LAK on r2SCAN geometries gives a Ga atom (bonded to 4 O at 1.81 to 1.91 Å) in amorphous InGaZnO4 of low density (5.53 g/cm³) (defect-free, quenched sample 5) (remark: such values missed their lab check; a learned potential made the glass) a quadrupole coupling C_Q of ⁷¹Ga of 16.7 MHz.